Computed values

With OFR2, we obtain for C2 Hf1 Si1 [#26] (remark: doubtful: it includes the strain energy of another functional's geometry) an energy of formation of -0.24 eV per atom. With LDA, we obtain for the (001) surface of NiAu [P4/nmm] (20.8 Å film) a density of states within about 0.2 eV of the Fermi level of 1.096 states/eV per atom, a spin polarisation near the Fermi level of -57.38 %, a largest spin moment on one atom of 0.472 μB, a magnetocrystalline anisotropy (positive for an easy axis) of 0.142 meV/atom, a magnetocrystalline anisotropy per area of the film (positive for an easy axis) of 3.494 mJ/m² and an orbital moment of the most magnetic element of 0.045 μB. Calculations on BaCaCdSb2 [Cmc21] with PBEsol yield a shear modulus (Hill average) of 23.87 GPa, a Young's modulus (Hill average) of 59.24 GPa, a Poisson's ratio (Hill average) of 0.241, a longitudinal speed of sound in a polycrystal of 3.552 km/s and a transverse speed of sound in a polycrystal of 2.075 km/s. Calculations on a 2D form of silver tetrachloroaurate with WC yield an electron affinity of 5.92 eV. With PBEsol, we obtain for the (001) face of Cr1 N5 Nb4 [#87] (6.5-Å-thick slab) a work function of 3.58 eV. Calculations on the (100) face of Ge3 La1 Os1 [#107] (13.2-Å-thick slab) with rMS-RPBEl yield a density of states within about 0.2 eV of the Fermi level of 0.437 states/eV per atom. Calculations on Te substituting for Sb (site 2 of 2) in In4Ga4As5Sb3 [Amm2] (1 in 6) with rev-vdW-DF2 (remark: doubtful: it includes the strain energy of another functional's geometry) yield a substitution energy of -0.19 eV. With r2SCAN, we obtain for indium on the tin site in Pt6 Sn1 Ti1 [#123] (on 1 of 4 sublattice sites) a lattice constant a of 3.967 Å, a lattice constant c of 7.967 Å, a mean distance from the doped site to its 12 nearest neighbours of 2.860 Å and a change in volume per atom of -0.185 %.